First-principles data

* In2PSb/GaSb heterostructure with a cation-first interface and +0.1% strain in GaSb: VASP (LAK) (remark: positive if it keeps its carrier in the second material) valence band offset 0.287 eV, conduction band offset -0.425 eV
* cation-initiated AlGaAsSb-on-Ga3InAs4 heterostructure containing Te–Zn atom pairs, with the substrate under +1% strain: HSE06 with PBE spin-orbit shift and PBE potential alignment (remark: positive if it keeps its carrier in the second material) valence band offset -0.702 eV, conduction band offset 0.834 eV
* Ga2In2P3As/GaAs heterostructure with a cation-first interface and −1% strain in GaAs: HSE06 with PBE spin-orbit shift and PBE potential alignment (remark: positive if it keeps its carrier in the second material) valence band offset 0.215 eV, conduction band offset -0.0403 eV
* AlAs/Ga2PAs heterostructure with a cation-first interface and +0.5% strain in Ga2PAs: our DFT code (r²SCAN) (remark: positive if it keeps its carrier in the second material) valence band offset 0.234 eV, conduction band offset -0.0964 eV
* GaIn3PAs3/Ga2AsSb heterostructure with a cation-first interface and −1% strain in Ga2AsSb: HSE06 with PBE spin-orbit shift and PBE potential alignment (remark: positive if it keeps its carrier in the second material) valence band offset 0.443 eV, conduction band offset -0.192 eV
* ZnCdSe2 on GaInAs2 at +0% strain, cation first: VASP (LAK) (remark: positive if it keeps its carrier in the second material) valence band offset 1.09 eV
* MgCdTe2 on In2AsSb at +0% strain, anion first: our DFT code (PBE) (remark: positive if it keeps its carrier in the second material) valence band offset 0.409 eV, conduction band offset 1.54 eV
* GaIn3As2Sb2/GaInAs2 heterostructure with a cation-first interface and +0.9% strain in GaInAs2: VASP (LAK) (remark: positive if it keeps its carrier in the second material) valence band offset -0.559 eV, conduction band offset 0.0552 eV
* Ga3InSb4/AlGa2InSb4 heterostructure with a cation-first interface and +0% strain in AlGa2InSb4: our DFT code (PBE) (remark: positive if it keeps its carrier in the second material) valence band offset -0.100 eV, conduction band offset -0.255 eV
* Ga3InP4/GaAs heterostructure with a cation-first interface and −0.25% strain in GaAs: HSE06 with PBE spin-orbit shift and PBE potential alignment (remark: positive if it keeps its carrier in the second material) valence band offset 0.340 eV, conduction band offset 0.234 eV
* anion-first Al3GaP4/GaP interface with GaP under +1.9% strain: HSE06 with PBE spin-orbit shift and PBE potential alignment (remark: positive if it keeps its carrier in the second material) valence band offset 0.446 eV, conduction band offset -0.264 eV
* homoepitaxial Ge on Ge (strain +2.1%, As–Ga pairs inserted): HSE06 with PBE spin-orbit shift and PBE potential alignment (remark: positive if it keeps its carrier in the second material) valence band offset -0.373 eV, conduction band offset 0.373 eV
* InAs/AlGaSb2 heterostructure with a cation-first interface and +0.25% strain in AlGaSb2: VASP (LAK) (remark: positive if it keeps its carrier in the second material) valence band offset 0.403 eV, conduction band offset -0.719 eV
* GaIn3P2As2/AlGaAsSb heterostructure with a cation-first interface and −0.9% strain in AlGaAsSb: VASP (PBE) (remark: positive if it keeps its carrier in the second material) valence band offset 0.330 eV, conduction band offset -0.320 eV
* AlGaAs2 on GaAs at −1.2% strain, cation first: our DFT code (LDA) (remark: positive if it keeps its carrier in the second material) valence band offset 0.274 eV, conduction band offset 0.352 eV
* cation-initiated GaP-on-Si7Ge heterostructure containing Ga–Si atom pairs, with the substrate under +2.2% strain: our DFT code (r²SCAN) (remark: positive if it keeps its carrier in the second material) valence band offset 1.17 eV, conduction band offset -0.139 eV
* GaInP2 on GaIn3As4 at +0% strain, cation first: our DFT code (PBE) (remark: positive if it keeps its carrier in the second material) valence band offset 0.0459 eV, conduction band offset 0.582 eV
* AlInP2/GaInAs2 heterostructure with a cation-first interface and −1% strain in GaInAs2: VASP (LAK) (remark: positive if it keeps its carrier in the second material) valence band offset 0.607 eV, conduction band offset 0.660 eV
* Al3InP3As/Si2Ge5Sn heterostructure with a cation-first interface and −1.6% strain in Si2Ge5Sn: HSE06 with PBE spin-orbit shift and PBE potential alignment (remark: positive if it keeps its carrier in the second material) valence band offset 1.51 eV
* MgZn2CdSe4 on Ga3InAs4 at +0.8% strain, cation first: VASP (LAK) (remark: positive if it keeps its carrier in the second material) valence band offset 1.45 eV, conduction band offset -0.0341 eV
* anion-first MgCdSe2/In2PAs interface with In2PAs under +0.5% strain: our DFT code (r²SCAN) (remark: positive if it keeps its carrier in the second material) valence band offset 0.671 eV, conduction band offset 0.830 eV
* Al3GaAs4 on GaAs at −1.2% strain, cation first: our DFT code (LDA) (remark: positive if it keeps its carrier in the second material) valence band offset 0.389 eV, conduction band offset 0.288 eV
* MgZn3Se2Te2 on Ga2In2PAs3 at +0% strain, cation first: our DFT code (PBE) (remark: positive if it keeps its carrier in the second material) valence band offset 0.737 eV, conduction band offset 0.202 eV
* SiGe on +1% strained Si with Al–P pairs: VASP (PBE) (remark: positive if it keeps its carrier in the second material) valence band offset 0.306 eV, conduction band offset -0.417 eV